Calculated properties

With DFT-r2SCAN, we obtain for F$_{2}$Fe$_{2}$OPb$_{2}$S$_{2}$ [I4/mmm] a largest spin moment on one atom of 3.415 μB.